Computed values

With r²SCAN, we obtain for Rb4KTlCd2Ga2Se8 (P21) a theoretical density of 4.54 g/cm^3, an energy above the lowest-energy combination of other phases of 3 meV atom⁻¹ and an E$_{coh}$ of 2.98 eV per atom.
With r²SCAN, we obtain for C$_{2}$Si$_{2}$Zn (No. 160) a theoretical density of 3.92 g/cm^3, an E$_{coh}$ of 5.21 eV per atom and a total density of states (TDOS) at E$_{F}$ of 0.069 per eV per atom.
With r²SCAN, we obtain for Rb4Au3Cl (Im-3m) a theoretical density of 5.90 g/cm^3 and an energy above the lowest-energy combination of other phases of 42 meV atom⁻¹.
With r²SCAN, we obtain for PbBi$_{6}$O$_{12}$ (lead bismuth oxide) (No. 2) a theoretical density of 9.27 g/cm^3, an energy above the lowest-energy combination of other phases of 31 meV atom⁻¹ and an E$_{coh}$ of 3.82 eV per atom.
With r²SCAN+rVV10, we obtain for Ta$_{2}$Fe$_{4}$ZnSi (tantalum iron zinc silicide) (No. 123) a theoretical density of 11.59 g/cm^3, an energy above the lowest-energy combination of other phases of 133 meV atom⁻¹ and an E$_{coh}$ of 5.52 eV per atom.
Calculations on BaNi$_{3}$O$_{6}$ (barium nickel oxide) (No. 12) with r²SCAN yield a theoretical density of 5.23 g/cm^3, an energy above the lowest-energy combination of other phases of 11 meV atom⁻¹ and an E$_{coh}$ of 4.81 eV per atom.
With r²SCAN+rVV10, we obtain for LiWAs (F-43m) (no spin) a theoretical density of 9.06 g/cm^3, an E$_{coh}$ of 3.96 eV per atom and a total density of states (TDOS) at E$_{F}$ of 1.386 per eV per atom.
With vdW-DF-cx, we obtain for Pt$_{3}$Se$_{4}$ (platinum selenide) (No. 166) a theoretical density of 10.90 g/cm^3, an energy above the lowest-energy combination of other phases of 11 meV atom⁻¹ and a total density of states (TDOS) at E$_{F}$ of 0.33 per eV per atom.
Calculations on Ti$_{5}$Be$_{2}$B$_{8}$ (titanium beryllium boride) (No. 65) with r²SCAN yield a theoretical density of 4.25 g/cm^3, an energy above the lowest-energy combination of other phases of 48 meV atom⁻¹, an E$_{coh}$ of 6.25 eV per atom and a total density of states (TDOS) at E$_{F}$ of 0.24 per eV per atom.
With r²SCAN, we obtain for TiV2AlC2 (P63/mmc) a theoretical density of 4.91 g/cm^3, an energy above the lowest-energy combination of other phases of -8 meV atom⁻¹, an E$_{coh}$ of 6.21 eV per atom and a total density of states (TDOS) at E$_{F}$ of 0.35 per eV per atom.
Calculations on Po2Te (P3112) with optB86b-vdW yield a theoretical density of 8.44 g/cm^3, an energy above the lowest-energy combination of other phases of 15 meV atom⁻¹ and a total density of states (TDOS) at E$_{F}$ of 0.03 per eV per atom.
Calculations on Ba2MgBi2F2 (P4/nmm) with r²SCAN+rVV10 yield a theoretical density of 6.40 g/cm^3, an energy above the lowest-energy combination of other phases of 47 meV atom⁻¹, an E$_{coh}$ of 4.13 eV per atom and a total density of states (TDOS) at E$_{F}$ of 0.11 per eV per atom.
With HSE, we obtain for RuOs$_{3}$Al$_{12}$ intermetallic (No. 25) a theoretical density of 6.77 g/cm^3 and an energy above the lowest-energy combination of other phases of 25 meV atom⁻¹.
Calculations on V$_{3}$B$_{2}$ (vanadium boride) (No. 127) with r²SCAN yield a theoretical density of 5.93 g/cm^3, an energy above the lowest-energy combination of other phases of -61 meV atom⁻¹, an E$_{coh}$ of 6.08 eV per atom and a total density of states (TDOS) at E$_{F}$ of 0.31 per eV per atom. When V3B2 (P4/mbm) is measured, the density is 5.83 g/cm³ (X-ray).
With r²SCAN, we obtain for B$_{4}$Hg$_{3}$O$_{10}$Sr (No. 1) a theoretical density of 5.97 g/cm^3, an energy above the lowest-energy combination of other phases of 91 meV atom⁻¹ and an E$_{coh}$ of 5.06 eV per atom.
With r²SCAN+rVV10, we obtain for HgPtTe (mercury platinum telluride) (No. 216) a theoretical density of 12.59 g/cm^3, an energy above the lowest-energy combination of other phases of 264 meV atom⁻¹, an E$_{coh}$ of 3.16 eV per atom and a total density of states (TDOS) at E$_{F}$ of 0.39 per eV per atom.
Calculations on Na$_{2}$YO$_{2}$ (sodium yttrium oxide) (No. 164) with r²SCAN+rVV10 yield a theoretical density of 3.14 g/cm^3, an energy above the lowest-energy combination of other phases of 68 meV atom⁻¹, an E$_{coh}$ of 4.87 eV per atom and a total density of states (TDOS) at E$_{F}$ of 0.09 per eV per atom.
With r²SCAN+rVV10, we obtain for Zr$_{6}$SnTe$_{2}$ (zirconium tin telluride) (No. 189) (nonmagnetic calculation) a theoretical density of 7.51 g/cm^3, an E$_{coh}$ of 5.52 eV per atom and a total density of states (TDOS) at E$_{F}$ of 1.249 per eV per atom.
With r²SCAN, we obtain for YC (Cm) a theoretical density of 4.47 g/cm^3, an E$_{coh}$ of 6.24 eV per atom and a total density of states (TDOS) at E$_{F}$ of 0.295 per eV per atom.
With r²SCAN+rVV10, we obtain for FHfRb$_{2}$Te$_{2}$ (No. 164) a theoretical density of 6.04 g/cm^3, an energy above the lowest-energy combination of other phases of 134 meV atom⁻¹, an E$_{coh}$ of 4.03 eV per atom and a total density of states (TDOS) at E$_{F}$ of 0.35 per eV per atom.
With r²SCAN, we obtain for Sc$_{2}$InP (scandium indium phosphide) (No. 194) a theoretical density of 4.43 g/cm^3, an energy above the lowest-energy combination of other phases of 62 meV atom⁻¹, an E$_{coh}$ of 4.52 eV per atom and a total density of states (TDOS) at E$_{F}$ of 0.63 per eV per atom.
Calculations on Ta$_{3}$Nb$_{3}$Sn$_{2}$ intermetallic (No. 38) with r²SCAN yield a theoretical density of 11.78 g/cm^3, an energy above the lowest-energy combination of other phases of 39 meV atom⁻¹, an E$_{coh}$ of 6.33 eV per atom and a total density of states (TDOS) at E$_{F}$ of 0.60 per eV per atom.
With r²SCAN, we obtain for TaW$_{2}$N (tantalum tungsten nitride) (No. 129) a theoretical density of 17.56 g/cm^3, an E$_{coh}$ of 7.78 eV per atom and a total density of states (TDOS) at E$_{F}$ of 0.17 per eV per atom.
Calculations on FeO$_{8}$SbTi$_{2}$ (No. 12) with r²SCAN+U yield a theoretical density of 5.15 g/cm^3 and an energy above the lowest-energy combination of other phases of 5 meV atom⁻¹.